* a-SiO2/β-Ga2O3(010), O atom (bonded to 4 Ga at 1.82 to 2.18 Å; 2.3 Å into the β-Ga2O3 from the interface) in a stack: r²SCAN ΔSCF on HSE06 geometries (remark: atoms' shifts narrowly missed their lab check; one small model of the interface) O 1s core-level shift relative to the mean binding energy inside the β-Ga2O3 0.10 eV
* SiO2 on (001) silicon (model 2), O atom (bonded to 2 Si at 1.62 to 1.64 Å with an angle of 145°; 4.3 Å from the defect's centre; 0.9 Å into the amorphous SiO2 from the interface) at an O vacancy (charge 0; 0.9 Å into the Si from the interface) in a stack: HSE06 ΔSCF (remark: atoms' shifts narrowly missed their lab check; one small model of the interface) O 1s core-level shift relative to the same atom in the defect-free structure 0.03 eV
* amorphous HfO2 bearing 6.7 OH groups per square nanometer, O atom (in C5HF6O2; bonded to C; accepting an H bond from O) of reacted hexafluoroacetylacetone (enol) (split into C5HF6O2 (on Hf) and H (on O)), at a coverage of 0.84/nm²: HSE06 ΔSCF on r²SCAN+rVV10 geometries (remark: not checked against measurements; one small patch, and a learned potential made the glass; other products may be lower) core-level O 1s binding-energy shift (relative to O bonded to C in gaseous Hhfac) -2.53 eV
* α-cristobalite SiO2(101) surface with 4.9 single silanol groups per nm², O atom (in CH3O3S; bonded to S) of the adsorbed product of the step OH* + MeSO3H → O3SMe* + H2O, at a coverage of 0.61/nm²: PBEsol ΔSCF on r²SCAN+rVV10 geometries (remark: not checked against measurements; the product may have lower forms) chemical shift ΔEb of the O 1s photoelectron line against S-bonded O in methanesulphonic acid vapour -0.24 eV
* amorphous mixed oxide of indium, gallium and zinc in the atomic proportions 1:1:2, O atom (neighbours Ga at 1.86 Å (which has 4 O), Zn at 2.04 Å (4 O), In at 2.13 Å (4 O), In at 2.46 Å (6 O); 2.4 Å from the defect) at an O vacancy holding one H (charge +1; as H on metal; the missing O was bonded to 1 In, 1 Ga and 2 Zn; nearest metals Zn at 2.0 Å, Zn at 2.0 Å, In at 2.2 Å, Ga at 2.5 Å and Zn at 3.4 Å): LAK ΔSCF on r²SCAN geometries (remark: not checked against measurements; a learned potential made the glass; without the cell's charged background, about 0.2 eV higher per unit of positive charge) EB(O 1s) − ⟨EB(O 1s, defect-free film)⟩ 0.57 eV
* amorphous ZrO2 between TiN(001) electrodes with 5.2 more O per nm², O atom (bonded to 2 Ti at 1.92 to 2.09 Å and 1 Zr at 2.03 Å; 2.5 Å from the defect's centre; 1.8 Å into the amorphous ZrO2 from the electrode's outer plane) at interstitial O (1.7 Å into the amorphous ZrO2 from the electrode's outer plane) in a stack: LAK ΔSCF on r²SCAN geometries (remark: atoms' shifts narrowly missed their lab check; one small model of the interface; includes a wider rearrangement of the stack; atoms move off their sites; the shift's zero is unsure by a few tenths of an eV) O 1s core-level shift (CLS) referenced to the average binding energy 3 to 5.5 Å from the metal in amorphous ZrO2 with the defect absent -0.43 eV
* rutile SnO2 (P42/mnm), As on Sn's site, charge +1, atom: O with 1 As at 1.88 Å and 2 Sn at 2.13 to 2.15 Å, 1.9 Å from the defect: r²SCAN ΔSCF (remark: such values missed their lab check) O 1s core-electron binding energy shift (ΔCEBE) relative to the pristine lattice 0.72 eV, O 1s BE shift due to initial-state effects, relative to the perfect lattice 0.86 eV, core-hole screening component of the oxygen 1s XPS chemical shift vs. the defect-free crystal -0.14 eV
* amorphous mixed oxide of indium, gallium and zinc in the atomic proportions 1:3:2, O atom (of a hydroxyl; neighbours Ga at 1.90 Å (which has 4 O), Ga at 1.96 Å (4 O); H at 0.991 Å; 0.99 Å from the defect) at interstitial H (charge -1; as a hydroxyl; nearest metals Ga at 2.4 Å, Ga at 2.5 Å, Ga at 2.5 Å, Ga at 2.7 Å and In at 3.3 Å): LAK ΔSCF on r²SCAN geometries (remark: a learned potential made the glass; it may ionize in a larger cell; metals trap two of the electrons, and in HSE06 such forms are almost never as stable as charge +1; without the cell's charged background, about 0.2 eV higher per unit of positive charge) EB(O 1s) − ⟨EB(O 1s, defect-free film)⟩ 1.43 eV
* Mo(110), with half a layer of O in threefold hollows (2×1), O atom (bonded to C, and to 2 Mo of the surface) of intact adsorbed tBuCOOH, coverage 0.89 per nm²: RPBE ΔSCF on r²SCAN+rVV10 geometries (remark: not checked against measurements) core-level O 1s binding-energy shift (relative to O bonded to C in gaseous tBuCOOH, after adding the adsorbate-free surface's work function) -0.27 eV
* adsorbate-free Ir (111) facet, O atom (bonded to N, and to Ir of the surface) of intact adsorbed N2O, at a coverage of 0.98/nm²: r²SCAN ΔSCF on r²SCAN+rVV10 geometries (remark: not checked against measurements; at best metastable, as a reacted form is lower) O 1s BE shift (after adding the work function of the surface without adsorbates, reference: O attached to N in N2O vapor) -5.91 eV, ΔBE_initial(O 1s) vs. O bonded to N in N2O(g), with Φ of the adsorbate-free surface added -0.79 eV, O 1s final-state shift (screening part only) vs. N-bonded O in N2O(g), after adding the adsorbate-free surface work function -5.12 eV
* monoclinic Ga2O3, F–vacancy defect pair (F(O)–V(O)), charge +1, on the O site with 3 Ga at 1.84 to 1.94 Å, atom: O with 4 Ga at 1.89 to 2.06 Å, 2.6 Å from the defect: r²SCAN ΔSCF (remark: such values missed their lab check) O 1s binding energy shift with respect to the corresponding site in the pristine bulk 0.57 eV, ΔEB(O 1s) relative to the perfect-crystal O site average 0.67 eV, O 1s initial-state CLS vs. the equivalent site in defect-free bulk 0.58 eV, core-hole screening component of the oxygen 1s XPS chemical shift vs. the same crystallographic site in the defect-free crystal -0.01 eV
* amorphous InGaZnO4 of low density (5.24 g/cm³), O atom (neighbours Ga at 1.86 Å (which has 4 O), Zn at 1.94 Å (4 O), In at 2.21 Å (6 O)), defect-free, quenched sample 5: HSE06 ΔSCF on r²SCAN geometries (remark: not checked against measurements; a learned potential made the glass) EB(O 1s) − ⟨EB(O 1s, defect-free film)⟩ -0.08 eV
* monoclinic O2Zr (P2_1/c, no. 14), In substitutional on Zr, charge -1, atom: O with 3 Zr at 2.12 to 2.22 Å and 1 In at 2.40 Å, 2.4 Å from the defect: PBEsol ΔSCF on r²SCAN geometries (remark: such values missed their lab check) O 1s binding energy shift with respect to the corresponding site in the pristine bulk -0.49 eV, ΔEB(O 1s) relative to the perfect-crystal O site average -0.26 eV
* HfO2/SiO2/Si(001), O atom (bonded to 2 Si at 1.65 to 1.66 Å with an angle of 137°; 2.4 Å from the defect's centre; 0.1 Å into the Si from the Si/SiO2 interface at the channel's upper face) at a Si dangling bond (backed by two Si and one O) with added Br (charge 0; 0.2 Å into the Si from the Si/SiO2 interface at the channel's upper face) in a stack: PBEsol ΔSCF on HSE06 geometries (remark: atoms' shifts narrowly missed their lab check; one small model of the interface) O 1s core-level shift relative to the same atom in the defect-free structure 0.15 eV, contribution of initial-state effects to the oxygen 1s XPS shift compared with the same atom without the defect 0.22 eV, O 1s chemical shift due to final-state effects, relative to the same atom in the defect-free system -0.07 eV
* Al2O3 layer on the 4H-SiC(0001) surface, O atom (bonded to 1 C at 1.46 Å and 2 Al at 1.88 to 1.90 Å; 0.4 Å into the amorphous Al2O3 from the interface at the C face (000-1) of 4H-SiC) in a stack: PBEsol ΔSCF on HSE06 geometries (remark: atoms' shifts narrowly missed their lab check; one small model of the interface) O 1s BE shift (reference: mean peak position inside the amorphous Al2O3 film) 0.17 eV, initial-state (IS) term of the O 1s core-level shift (CLS) with the mean line inside the amorphous Al2O3 taken as zero 0.86 eV, electronic relaxation contribution to the O 1s BE shift from the average over interior oxygen atoms of the amorphous Al2O3 -0.69 eV
* adsorbate-free Co (0001) facet, O atom (in ClMoO2; bonded to Mo, and to 3 Co of the surface) of reacted MoO2Cl2 (split into ClMoO2 (on Co) and Cl (on Co)), at a coverage of 1.19/nm²: PBEsol ΔSCF on r²SCAN+rVV10 geometries (remark: not checked against measurements; other products may be lower) O 1s BE shift (after adding the work function of the surface without adsorbates, reference: O attached to Mo in MoO2Cl2 vapor) -2.59 eV
* HfO2/SiO2 on Si0.75Ge0.25(001) pseudomorphically strained to Si, O atom (bonded to 2 Si at 1.61 to 1.65 Å with an angle of 148°; 2.2 Å from the defect's centre; 1.1 Å into the amorphous SiO2 from the Si0.75Ge0.25/SiO2 interface at the channel's upper face) at an O vacancy (charge 0; at the Si0.75Ge0.25/SiO2 interface at the channel's upper face) in a stack: HSE06 ΔSCF (remark: atoms' shifts narrowly missed their lab check; one small model of the interface; the alloy is an ordered stand-in) O 1s core-level shift relative to the same atom in the defect-free structure -0.08 eV
* cubic Y2O3 (Ia-3), F on O's site next to a vacancy of Y, charge -2, on the Y site with 6 O at 2.28 Å, atom: O with 3 Y at 2.13 to 2.24 Å, 2.6 Å from the defect: PBEsol ΔSCF on r²SCAN geometries (remark: such values missed their lab check) O 1s core-electron binding energy shift (ΔCEBE) relative to the pristine lattice -1.23 eV
* amorphous mixed oxide of indium, gallium and zinc in the atomic proportions 2:2:1, O atom (neighbours Ga at 1.84 Å (which has 4 O), Zn at 1.88 Å (4 O), In at 2.13 Å (5 O); 3.94 Å from the defect) at interstitial H (charge -1; as H on metal; nearest metals Zn at 1.7 Å, Ga at 1.7 Å, Ga at 3.1 Å, Ga at 3.4 Å and Zn at 3.5 Å): r²SCAN ΔSCF (remark: not checked against measurements; a learned potential made the glass; usually not the lowest form at this charge; without the cell's charged background, about 0.2 eV higher per unit of positive charge) EB(O 1s) − ⟨EB(O 1s, defect-free film)⟩ -0.16 eV
* amorphous Al2O3 on amorphous InGaZn4O7, O atom (bonded to 1 H at 0.97 Å and 2 Al at 1.83 to 1.91 Å; bonded to the added H; 2.6 Å into the amorphous Al2O3 from the interface) at an O vacancy with added 2 H (charge +2; 1.2 Å into the amorphous Al2O3 from the interface) in a stack: r²SCAN ΔSCF on HSE06 geometries (remark: atoms' shifts narrowly missed their lab check; one small model of the interface; includes a wider rearrangement of the stack) O 1s core-level shift relative to the same atom in the defect-free structure 2.43 eV
* a-HfO2/a-In3GaZn2O8 stack, O atom (bonded to 1 Ga at 1.90 Å, 1 In at 2.13 Å and 1 Hf at 2.17 Å; 3.6 Å from the defect's centre; 1.9 Å into the amorphous In3GaZn2O8 from the interface) at N on O's site with added H (charge +2; 1.6 Å into the amorphous In3GaZn2O8 from the interface) in a stack: PBEsol ΔSCF on HSE06 geometries (remark: atoms' shifts narrowly missed their lab check; one small model of the interface; includes a wider rearrangement of the stack; a lower structure may be missing) O 1s core-level shift with respect to the mean binding energy in the interior of a-In3GaZn2O8 without the defect -0.17 eV, initial-state contribution to the O 1s core-level shift relative to the mean line position inside defect-free amorphous In3GaZn2O8 -0.15 eV, core-hole screening part of the oxygen 1s XPS peak shift from the mean position inside the defect-free amorphous In3GaZn2O8 layer -0.02 eV
* adsorbate-free Ru (0001) facet, O atom (in C13H17HfO; bonded to C and Hf, and to Ru of the surface) of reacted Hf(MeCp)2Me(OMe) (split into C13H17HfO (on Ru) and CH3 (on Ru)), at a coverage of 0.63/nm²: RPBE ΔSCF on r²SCAN+rVV10 geometries (remark: not checked against measurements; other products may be lower) core-level O 1s binding-energy shift (relative to O bonded to C and Hf in gaseous Hf(MeCp)2Me(OMe), after adding the adsorbate-free surface's work function) 0.18 eV
* anatase TiO2 (I41/amd), Sc on Ti's site, charge -1, atom: O with 2 Ti at 1.90 to 1.91 Å and 1 Sc at 2.12 Å, 2.1 Å from the defect: r²SCAN ΔSCF (remark: such values missed their lab check) O 1s core-electron binding energy shift (ΔCEBE) relative to the pristine lattice -0.26 eV, O 1s BE shift due to initial-state effects, relative to the perfect lattice -0.31 eV, core-hole screening component of the oxygen 1s XPS chemical shift vs. the defect-free crystal 0.05 eV
* clean α-Al2O3(0001) surface, O atom (bonded to C, and to Al of the surface; one of 2 alike) of intact adsorbed CO2, at a coverage of 0.73/nm²: HSE06 ΔSCF on r²SCAN+rVV10 geometries (remark: not checked against measurements) O 1s binding energy shift relative to O bonded to C in gas-phase CO2 -3.25 eV